DFT results

Crystal  System  Method  Remark  ΔEB(O 1s, initial state) with respect to the pristine-film O average [eV]  ΔEB(O 1s, initial state) with respect to the same site in the defect-free cell [eV]
InGaZnO4 (amorphous)  O atom (bonded to 2 In, 1 Ga and 1 Zn; 3.65 Å from the defect) at an O vacancy (charge +2; the missing O was bonded to 3 In and 1 Ga; nearest metals Ga at 2.1 Å, In at 2.3 Å, In at 2.4 Å, In at 2.5 Å and Zn at 3.1 Å)  r²SCAN  not checked against measurements; a learned potential made the glass; includes a lasting rearrangement of the glass; without the cell's charged background, about 0.2 eV higher per unit of positive charge; with the core hole its sign may differ  -0.12  -0.19